Computed values

In2GaAlSe6 (space group Cm); PBE+D3; theoretical direct band gap: 0.848 eV